B on Si's site next to Mg on Si's site in 4H-SiC [P63mc] (on the quasi-cubic site of Si and the quasi-cubic site of Si, net spin 2 μB at charge -1 and 1 μB at charge -2) was studied in DD-r²SCAN (remark: the spin is unsure; such values missed their lab check), where its emission width at 0 K (electron capture at charge -1) equals 0.42 eV and its emission width at 0 K (hole capture at charge -2) equals 0.35 eV.